Computed values

## Mg₂Cu (#70), r2SCAN structure, axes a < b < c
PBEsol results
Sharvin conductance per unit area through the (001) plane: 0.511 ×10¹⁵ S/m²
Sharvin conductance per unit area through the (100) plane: 0.624 ×10¹⁵ S/m²
Sharvin conductance per unit area through the (010) plane: 0.575 ×10¹⁵ S/m²
Sharvin conductance per unit area through the (110) plane: 0.601 ×10¹⁵ S/m²
Sharvin conductance per unit area through the (101) plane: 0.618 ×10¹⁵ S/m²
Sharvin conductance per unit area through the (011) plane: 0.557 ×10¹⁵ S/m²

## Zr₃Cu₄Si₆ (#139), r2SCAN structure
r2SCAN results
Sharvin conductance per unit area through the (001) plane: 0.169 ×10¹⁵ S/m²
Sharvin conductance per unit area through the (100) plane: 0.365 ×10¹⁵ S/m²
Sharvin conductance per unit area through the (110) plane: 0.340 ×10¹⁵ S/m²
Sharvin conductance per unit area through the (101) plane: 0.364 ×10¹⁵ S/m²
Sharvin conductance per unit area through the (111) plane: 0.339 ×10¹⁵ S/m²

## SrZn₅ (#62), r2SCAN structure, axes b < c < a
r2SCAN results
Sharvin conductance per unit area through the (001) plane: 0.371 ×10¹⁵ S/m²
Sharvin conductance per unit area through the (100) plane: 0.364 ×10¹⁵ S/m²
Sharvin conductance per unit area through the (010) plane: 0.387 ×10¹⁵ S/m²
Sharvin conductance per unit area through the (110) plane: 0.378 ×10¹⁵ S/m²
Sharvin conductance per unit area through the (101) plane: 0.379 ×10¹⁵ S/m²
Sharvin conductance per unit area through the (011) plane: 0.385 ×10¹⁵ S/m²

## B2 ScCu (#221)
LAK results
remark: not checked against measurements
Sharvin conductance per unit area through the (001) plane: 0.760 ×10¹⁵ S/m²
Sharvin conductance per unit area through the (110) plane: 0.854 ×10¹⁵ S/m²
Sharvin conductance per unit area through the (111) plane: 0.893 ×10¹⁵ S/m²
orientation-averaged ballistic conductance per unit area: 0.846 ×10¹⁵ S/m²

## barium titanium selenide (#194), r2SCAN structure
LAK results
remark: without dispersion, so weakly bound layers or chains may lie too far apart; its Fermi surface is small, so slight doping could change this greatly
Sharvin conductance per unit area through the (0001) plane: 0.0556 ×10¹⁵ S/m²
Sharvin conductance per unit area through the (101̄0) plane: 0.0364 ×10¹⁵ S/m²
Sharvin conductance per unit area through the (112̄0) plane: 0.0366 ×10¹⁵ S/m²
Sharvin conductance per unit area through the (101̄1) plane: 0.0476 ×10¹⁵ S/m²

## SrCa2In2Ge (Cmcm), r2SCAN structure, axes a < b < c
r2SCAN + spin-orbit coupling results
Sharvin conductance per unit area through the (111) plane: 0.341 ×10¹⁵ S/m²

## rock-salt yttrium monosulfide (#225), r2SCAN structure
LAK results
Sharvin conductance per unit area through the (001) plane: 0.707 ×10¹⁵ S/m²
Sharvin conductance per unit area through the (110) plane: 0.760 ×10¹⁵ S/m²
Sharvin conductance per unit area through the (111) plane: 0.779 ×10¹⁵ S/m²

## CaCuIn₂ (#63), r2SCAN structure, axes a < c < b
r2SCAN results
Sharvin conductance per unit area through the (111) plane: 0.411 ×10¹⁵ S/m²